When the gas-phase dissociative electron attachment e⁻ + AlCl3(C2H4) → AlCl3⁻ + C2H4 is calculated with r2SCAN-D4//ωB97X-D3(BJ) (remark: not checked against measurements), the 0 K thermochemical limit for the reaction is -0.89 eV. When the gas-phase dissociative electron attachment e⁻ + CuMe → Cu⁻ + CH3 is calculated with ωB97M-V//ωB97X-D3(BJ) (remark: not checked against measurements), the 0 K thermochemical limit for the reaction is 1.35 eV. When the gas-phase dissociative electron attachment e⁻ + SiI → Si + I⁻ is calculated with PBE0-D3(BJ)//ωB97X-D3(BJ) (remark: not checked against measurements), the 0 K thermochemical limit for the reaction is 0.17 eV. When the gas-phase dissociative electron attachment e⁻ + ZnEt(NEtMe) → ZnEt⁻ + NEtMe is calculated with B2GP-PLYP-D3(BJ)//ωB97X-D3(BJ) (remark: not checked against measurements), the 0 K thermochemical limit for the reaction is 2.24 eV. We ran ωB97M-V//ωB97X-D3(BJ) on dissociative electron ionisation of an isolated AlHFCl molecule giving neutral AlFCl, H⁺ and 2 outgoing electrons (remark: not checked against measurements) and found that its 0 K thermochemical limit for the reaction is 17.11 eV. We ran r2SCAN-D4//ωB97X-D3(BJ) on the gas-phase ion-pair formation e⁻ + SiEtF3 → SiF3⁻ + C2H5⁺ + e⁻ (remark: not checked against measurements) and found that its 0 K thermochemical limit for the reaction is 9.96 eV. We ran ωB97M-V//ωB97X-D3(BJ) on the gas-phase ion-pair formation e⁻ + BCl(NMe2) → B(NMe2)⁺ + Cl⁻ + e⁻ (remark: not checked against measurements) and found that its 0 K thermochemical limit for the reaction is 8.49 eV. We ran B2GP-PLYP-D3(BJ)//ωB97X-D3(BJ) on the reaction FeO(OH)<sub>2</sub>(g) + e⁻ → FeO(OH)(g) + OH⁻(g) (remark: not checked against measurements; the double hybrid and the other functionals disagree; spin-contaminated; a ground state's spin is unsure) and found that its 0 K thermochemical limit for the reaction is 0.15 eV. When the gas-phase dissociative ionization e⁻ + GaMe(NiPr2) → GaMe + NiPr2⁺ (rearranged) + 2 e⁻ is calculated with ωB97M-V//ωB97X-D3(BJ) (remark: not checked against measurements), the 0 K thermochemical limit for the reaction is 6.51 eV. When the gas-phase dissociative ionization e⁻ + ZnCl2(py) → ZnCl(py) + Cl⁺ + 2 e⁻ (py: pyridine) is calculated with r2SCAN-D4//ωB97X-D3(BJ) (remark: not checked against measurements), the 0 K thermochemical limit for the reaction is 17.74 eV. When the gas-phase electron-impact dissociative ionization e + CH<sub>3</sub>CF=CH<sub>2</sub> → CH<sub>3</sub>CFCH⁺ + H + 2e (parent molecule: 2-fluoropropene) is calculated with PBE0-D3(BJ)//ωB97X-D3(BJ), the 0 K thermochemical limit for the reaction is 13.77 eV. When the gas-phase dissociative ionization e⁻ + SnH3(OiPr) → SnH2(OiPr)⁺ + H + 2 e⁻ is calculated with PBE0-D3(BJ)//ωB97X-D3(BJ) (remark: not checked against measurements), the 0 K thermochemical limit for the reaction is 10.13 eV. We ran B2GP-PLYP-D3(BJ)//ωB97X-D3(BJ) on the gas-phase dissociative electron attachment e⁻ + CaS → Ca + S⁻ (remark: not checked against measurements) and found that its 0 K thermochemical limit for the reaction is 1.19 eV. When the gas-phase dissociative electron attachment e⁻ + NHEt → C2H5⁻ + NH (parent molecule: ethylaminyl radical) is calculated with PBE0-D3(BJ)//ωB97X-D3(BJ) (remark: not checked against measurements), the 0 K thermochemical limit for the reaction is 3.73 eV. When the gas-phase dissociative ionization e⁻ + SeMeCl → SeCl + CH3⁺ + 2 e⁻ is calculated with ωB97M-V//ωB97X-D3(BJ) (remark: not checked against measurements), the 0 K thermochemical limit for the reaction is 12.32 eV. We ran CCSD(T)//ωB97X-D3(BJ) on dissociative electron capture by gaseous YCl<sub>2</sub>I to give YCl<sub>2</sub> + I⁻ (remark: not checked against measurements) and found that its 0 K thermochemical limit for the reaction is 0.88 eV. We ran ωB97M-V//ωB97X-D3(BJ) on the gas-phase ion-pair formation e⁻ + GeCl2(OtBu) → GeCl2⁻ + OtBu⁺ (rearranged) + e⁻ (remark: not checked against measurements) and found that its 0 K thermochemical limit for the reaction is 6.11 eV. When the gas-phase electron-impact dissociative ionization e + Mo(O)H → MoH⁺ + O + 2e is calculated with CCSD(T)//ωB97X-D3(BJ) (remark: not checked against measurements; a large triples correction), the 0 K thermochemical limit for the reaction is 13.63 eV. We ran ωB97M-V//ωB97X-D3(BJ) on the gas-phase dissociative ionization e⁻ + SnMe(SiH3) → Sn(SiH3) + CH3⁺ + 2 e⁻ (remark: not checked against measurements) and found that its 0 K thermochemical limit for the reaction is 12.02 eV. When the OH⁺ + Cu + 2e⁻ fragmentation channel of gas-phase Cu(OH) under electron ionization is calculated with PBE0-D3(BJ)//ωB97X-D3(BJ) (remark: not checked against measurements), the 0 K thermochemical limit for the reaction is 15.87 eV. We ran ωB97M-V//ωB97X-D3(BJ) on dissociative electron ionisation of an isolated InCl<sub>2</sub>(OH) molecule giving neutral InCl(OH), Cl⁺ and 2 outgoing electrons (remark: not checked against measurements) and found that its 0 K thermochemical limit for the reaction is 16.72 eV. We ran PBE0-D3(BJ)//ωB97X-D3(BJ) on the gas-phase dissociative electron attachment e⁻ + InH2(NMe3) → InH(NMe3) + H⁻ (remark: not checked against measurements) and found that its 0 K thermochemical limit for the reaction is 1.05 eV. We ran r2SCAN-D4//ωB97X-D3(BJ) on the gas-phase ion-pair formation e⁻ + Nb(OMe) → Nb⁺ + OCH3⁻ + e⁻ (remark: not checked against measurements; an atom's spin-orbit lowering may be too small) and found that its 0 K thermochemical limit for the reaction is 9.76 eV. We ran CCSD(T)//ωB97X-D3(BJ) on the gas-phase DEA pathway of C<sub>2</sub>HCl<sub>3</sub> with CCl<sub>2</sub>⁻ as the ionic fragment and CHCl as the neutral fragment (parent molecule: trichloroethylene) (remark: not checked against measurements; a ground state's spin is unsure; spin-contaminated) and found that its 0 K thermochemical limit for the reaction is 4.17 eV.